Calculated properties

| compound | space group | functional | energy of mixing ΔE_mix (reference states: InAlO3 and ScAlO3, both in space group C2/m) [meV/atom] |
|---|---|---|---|
| ScInAl2O6 | Cm | PBEsol | 5.864 |